Simulation summary

Within r2SCAN meta-GGA, AlNi6Sb (space group P4/mmm, tetragonal) is found to have an energy of formation of -0.27 eV/atom. Pd3BaF9 (space group C222_1, orthorhombic) was studied in r2SCAN meta-GGA, where its energy of formation equals -2.02 eV/atom. Within r2SCAN meta-GGA, BaAgIrF6 (space group P312) is found to have an energy of formation of -2.34 eV/atom. Within r2SCAN meta-GGA, Mg17La2 (space group P6_3/mmc, hexagonal) is found to have an energy of formation of -0.09 eV/atom. Within r2SCAN meta-GGA, In5La6Sb (space group Immm, orthorhombic) is found to have an energy of formation of -0.72 eV/atom. Within r2SCAN meta-GGA, In2Y6O (space group Fm-3m, cubic) is found to have an energy of formation of -0.99 eV/atom. Within r2SCAN meta-GGA, Ga2In4Ca (space group P4/nbm, tetragonal) is found to have an energy of formation of -0.27 eV/atom. Au3Pd4Fe2 (space group C2/m, monoclinic) was studied in r2SCAN meta-GGA, where its energy of formation equals -0.08 eV/atom. In3Te (space group Imm2) was studied in r2SCAN+rVV10, where its energy of formation equals -0.15 eV/atom. Within r2SCAN meta-GGA, AlScLa2O6 (space group P2_1/c, monoclinic) is found to have an energy of formation of -3.71 eV/atom. Within r2SCAN meta-GGA, Ir2AuGa2 (space group P4/mbm) is found to have an energy of formation of -0.27 eV/atom. AuCaBa (space group Pbca, orthorhombic) was studied in r2SCAN meta-GGA, where its energy of formation equals -0.60 eV/atom. Within r2SCAN meta-GGA, Ru4MoZr5 (space group P4/mmm, tetragonal) is found to have an energy of formation of -0.56 eV/atom. GaRhHf4 (space group I422, tetragonal) was studied in r2SCAN meta-GGA, where its energy of formation equals -0.51 eV/atom. Within r2SCAN meta-GGA, Ga2Au3Y2 (space group C2/m, monoclinic) is found to have an energy of formation of -0.76 eV/atom. AlRhTi2 (space group I4/mmm, tetragonal) was studied in r2SCAN meta-GGA, where its energy of formation equals -0.67 eV/atom.